First-principles data

| Formula | System | Theory | Remark | Result |
|---|---|---|---|---|
| amorphous 1:3:6 indium-gallium-zinc oxide | Ga atom (bonded to 4 O at 1.81 to 1.83 Å), defect-free, quenched sample 8 | LAK on r²SCAN geometries | such values missed their lab check; a learned potential made the glass | quadrupole coupling C_Q of ⁷¹Ga -5.0 MHz |
| (Ge)(O)(Si)Si dangling-bond center, with the DB on the central Si, near the SiO2/Si0.5Ge0.5(001) interface (Si0.5Ge0.5 coherently strained to Si) | 0.7 Å into the Si0.5Ge0.5 from interface 2, total charge -1, reaction: Si-H → bare Si + H in a nearby bond | DFT-r2SCAN | one path at one site in one model; more than one step, with one saddle converged; the same calculation in HSE06 missed its lab check | energy of the transition state relative to the neutral passivated site alone and an electron at the conduction edge of Si0.5Ge0.5 3.00 eV |